CdZn5S4Se2 (P3m1), [11-20], [1-100] shear strain component = +2.25% by r²SCAN+D4 → strain energy per atom 0.964 meV atom⁻¹, stress in shear 0.647 GPa
BaSb2Al2O7 (R32), +2.4% [11-20] uniaxial strain, lateral dimensions fixed by r2SCAN → strain energy per atom 3.811 meV atom⁻¹, uniaxial stress (+ tensile, − compressive) 2.942 GPa
In2GaTe2Se (P-3m1), biaxially strained by +3% in the (11-20) plane, cell otherwise fixed by LDA → strain energy per atom 17.00 meV atom⁻¹, average in-plane stress (tensile positive) 3.362 GPa
KInCl3 (R3), +1% biaxial strain in the (0001) plane, other dimensions held by PBEsol → strain energy per atom 0.920 meV atom⁻¹, average in-plane stress (tensile positive) 0.466 GPa
gallium(II) oxide (Imm2), +1% [010] uniaxial strain, lateral dimensions fixed by PBEsol → strain energy per atom 0.503 meV atom⁻¹, uniaxial stress (+ tensile, − compressive) 1.054 GPa
Sc2InN3 (Immm), -0.8% biaxial strain in the (010) plane by r2SCAN → strain energy per atom 2.022 meV atom⁻¹, average in-plane stress (tensile positive) -3.197 GPa
ordered CdS0.6Te0.4 (I-4m2), -2.25% axial strain in the [001] direction by Stillinger-Weber (force field) → strain energy per atom 2.718 meV atom⁻¹, uniaxial stress (+ tensile, − compressive) -1.358 GPa
zinc-blende cadmium monosulfide (F-43m), +1% [001] uniaxial strain, lateral dimensions fixed by Stillinger-Weber (force field) → strain energy per atom 0.831 meV atom⁻¹, uniaxial stress (+ tensile, − compressive) 1.065 GPa
NaIn3P2Te2 (P-4m2), -2% isotropic strain within the (001) plane by PBEsol → strain energy per atom 4.728 meV atom⁻¹, average in-plane stress (tensile positive) -1.257 GPa
CsKBrI (R3m), +2% uniaxial strain along [0001], other dimensions held by r2SCAN → strain energy per atom 1.016 meV atom⁻¹, uniaxial stress (+ tensile, − compressive) 0.348 GPa
ordered In0.75Ga0.25P0.5Sb0.5 (C2), +3% isotropic strain within the (100) plane by PBEsol → strain energy per atom 11.20 meV atom⁻¹, average in-plane stress (tensile positive) 2.063 GPa
NiPdZn2As2 (P-4m2), -0.75% axial strain in the [100] direction by PET-OMat-S (machine-learned potential) → strain energy per atom 0.200 meV atom⁻¹, uniaxial stress (+ tensile, − compressive) -0.505 GPa